Calculated properties

Formula & Space group & Theory & Result \\
\hline
Ba3IrO7 & P4/mbm & r2SCAN meta-GGA & average spin moment per Ir atom including induced moments 0.99 Bohr magnetons \\
U$_3$CuCs$_2$O$_{12}$ & R$\bar{3}$m & r2SCAN meta-GGA & magnetic moment per atom 0.1 μ_B/atom \\
GaHTe & Cm & r²SCAN+rVV10 shifted to the HSE06 gap & index of refraction at 589 nm for light polarized perpendicular to the ab-plane 2.70; refractive index n along [010] at λ = 589 nm 2.99; refractive index along the a axis at 589 nm 2.99 \\
Ru$_2$FeO$_6$ & P4$_2$/mnm & r²SCAN+U & ratio of bulk to shear moduli (K/G) 2.33; longitudinal elastic wave velocity (v$_l$) 7.65 km/s; speed of sound (transverse waves) 3.99 km/s; average sound velocity 4.47 km/s; Debye temperature 607 K; lower limit of lattice thermal conductivity 1.8 W/mK \\